DFT results

[SevenNet-0 (machine-learned potential)] Mo2Ru3Co3 [Amm2], neutral Mo-on-Co antisite (site 2 of 2), 32-atom cell, from the pure elements: energy of formation = 0.08 eV
[HSE06 hybrid DFT] orthorhombic Sr3RaS4 [Cmmm], neutral radium-site vacancy, 32-atom cell, from the pure elements (remark: doubtful: it includes the strain energy of another functional's geometry): energy of formation = 7.80 eV
[GGA-PBEsol] rhombohedral Al2Ti4HfC3 [R-3m], neutral carbon-site vacancy (next to 3 Hf and 3 Ti), 40-atom cell, from the pure elements: energy of formation = 2.54 eV
[PET-MAD-S 1.6 (machine-learned potential)] tetragonal RuNb2 [I4/mmm], neutral nitrogen interstitial, 27-atom cell, Ru-rich: energy of formation = -1.69 eV
[r²SCAN+D3(BJ)-ATM] InGaAl3N5 [Imm2], neutral Al vacancy (site 2 of 3), 50-atom cell, from the pure elements: energy of formation = 9.38 eV
[BEEF-vdW] tetragonal Ni2RuW [P4/mmm], neutral hydrogen interstitial, 32-atom cell, from the pure elements (remark: doubtful: it includes the strain energy of another functional's geometry): energy of formation = 0.60 eV
[PET-OMat-S (machine-learned potential)] monoclinic W4VTiN6 [Pm], neutral tungsten-site vacancy (site 2 of 4), 24-atom cell, from the pure elements: energy of formation = -0.81 eV
[GGA-PBEsol] rhombohedral Au2PtBa6P [R3], neutral gold-site vacancy (site 2 of 2), 40-atom cell, from the pure elements: energy of formation = 1.05 eV